DFT results

Calculations on neutral Cu at an interstitial site in orthorhombic CrAs2 (chromium diarsenide) in #34 (supercell of 36 atoms, under arsenic-rich conditions) with SevenNet-l3i5 (machine-learned potential) yield a defect formation energy of 0.66 eV.

Calculations on the neutral Ir vacancy (14-fold site) in tetragonal Ir5 P2 Sc2 in #123 (36-atom host supercell, chemical potentials taken from the elemental phases) with DFT (PBEsol) yield a defect formation energy of 1.95 eV.

Calculations on the neutral S vacancy (next to 2 Mo and 1 V) in orthorhombic Mo1 Re1 S8 V2 in #25 (24-atom host supercell, chemical potentials taken from the elemental phases) with TM (remark: doubtful: it includes the strain energy of another functional's geometry) yield a defect formation energy of 2.98 eV.

With r2SCAN+SOC, we obtain for the neutral Ag vacancy in tetragonal Ag1 Cu5 Ni1 in #107 (35-atom host supercell, chemical potentials taken from the elemental phases) (remark: doubtful: it includes the strain energy of another functional's geometry) a defect formation energy of 0.43 eV.

Calculations on a neutral Al-on-Ti antisite defect (next to 6 Al, 4 Pd and 4 Ti) in rhombohedral Al2 Pd2 Ti3 in #166 (28-atom host supercell, chemical potentials taken from the elemental phases) with hybrid DFT (HSE06) (remark: doubtful: it includes the strain energy of another functional's geometry) yield a defect formation energy of 0.11 eV.

With hybrid DFT (HSE06), we obtain for the neutral Ta vacancy (site 1 of 5) in monoclinic C8 Ta5 V1 W2 in #8 (48-atom host supercell, chemical potentials taken from the elemental phases) (remark: doubtful: it includes the strain energy of another functional's geometry) a defect formation energy of 4.22 eV.

Calculations on the neutral Rh vacancy (site 2 of 3) in orthorhombic B6 Rh8 Sr3 in #69 (34-atom host supercell, chemical potentials taken from the elemental phases) with DFT (PBEsol) yield a defect formation energy of 3.03 eV.

With SOGGA, we obtain for a neutral Nb vacancy in a sheet of NbSn2S6 (36-atom cell, from the pure elements) (remark: doubtful: it includes the strain energy of another functional's geometry) a defect formation energy of 7.35 eV.